{"formula": "Pu4BiSb3", "sg": "Pm-3m", "xc": "DFT (PBEsol)", "magnetization M [μB/atom]": 2.52}
{"formula": "CrLiSe2", "sg": "P-3m1", "xc": "TPSS", "magnetization M [μB/atom]": 0.75}
{"formula": "PbCo2Mn", "sg": "Fm-3m", "xc": "rSCAN", "magnetization M [μB/atom]": 1.36}
{"formula": "Ni3HoB2", "sg": "P6/mmm", "xc": "DFT (PBEsol)", "remark": "not the ground state", "magnetization M [μB/atom]": 0.63}
{"formula": "AlB2-type chromium diboride", "xc": "HSEsol", "magnetization M [μB/atom]": 0.74}
{"formula": "Ni3Co2W2", "sg": "Cmmm", "xc": "DFT (r2SCAN)", "magnetization M [μB/atom]": 0.77}
{"formula": "Mn2NdBaO5", "sg": "P4/mmm", "xc": "PBEsol+SOC", "magnetization M [μB/atom]": 1.19}
{"formula": "Cu2Co7Y3", "sg": "R-3m", "xc": "DFT (PBEsol)", "magnetization M [μB/atom]": 0.56}
{"formula": "V3Cr2Ba5O14", "sg": "P1", "xc": "PBE+U", "magnetization M [μB/atom]": 0.21}
{"formula": "HfTi2CrN4", "sg": "Cmmm", "case": "+1% uniaxial strain along [010], other dimensions held", "xc": "DFT (PBEsol)", "magnetization M [μB/atom]": 0.13}
{"formula": "Mn3SrO4", "sg": "P4/mmm", "case": "on the lattice of SrCu3O4", "xc": "DFT (r2SCAN)", "remark": "doubtful", "magnetization M [μB/atom]": 1.38}
{"formula": "TaVSi6C8", "sg": "Pm", "case": "-3% uniaxial strain along [100]", "xc": "DFT (PBEsol)", "magnetization M [μB/atom]": 0.05}
{"formula": "CrLaCl2F4", "sg": "I4/mmm", "xc": "DFT (LDA)", "magnetization M [μB/atom]": 0.38}
{"formula": "MnFe2Co2", "sg": "Fmm2", "case": "+3.38% shear strain between [010] and [001]", "xc": "AM05", "magnetization M [μB/atom]": 1.91}
{"formula": "SnCoMnHf", "sg": "F-43m", "case": "on the lattice of TiMnCoSn", "xc": "BEEF-vdW", "magnetization M [μB/atom]": 0.00}
{"formula": "Mn3SiTe4", "sg": "I-42m", "xc": "hybrid DFT (HSE06)", "remark": "not the ground state", "magnetization M [μB/atom]": 1.79}